{"compound": "alpha-magnesium dichloride", "space_group": "#166", "system": "atomically thin sheet, 4 layers", "method": "HSE06@PBE", "computed band-gap energy [eV]": 7.11, "lab value": "bulk MgCl2 (R-3m): band gap 9.2 eV"}
{"compound": "InGa3N4", "space_group": "#156", "system": "neutral V_N center (site 1 of 4), 32-atom cell", "method": "PBE", "remark": "doubtful", "total spin magnetic moment of the cell [μ_B]": 0.171, "maximum atom-resolved spin moment [μ_B]": 0.016}
{"compound": "MgTa2O6", "space_group": "P42/mnm", "system": "(001) surface, 13.8 Å film", "method": "PBEsol", "CBM depth below vacuum [eV]": 4.81}
{"compound": "Ga2Al3P5", "space_group": "Imm2", "system": "neutral Ga-on-Al antisite (site 1 of 2), 30-atom cell", "method": "PBEsol", "mean radial shift ⟨Δr⟩ of the defect's first neighbours (negative if inward) [Å]": -0.004, "greatest distance moved by any host atom [Å]": 0.005}